## NaScVCl6 (P-31c, #163)
r2SCAN+U shifted to the HSE06 gap results
direct optical absorption onset E_onset at 1 μm⁻¹: 3.40 eV
calculated onset energy in excess of the band gap E_g: 0.11 eV
direct optical absorption onset E_onset at 10 μm⁻¹: 3.46 eV
α_dir(589 nm): 0.00 per μm
ideal PCE at 0.5 μm absorber thickness (direct transitions only): 1.1 %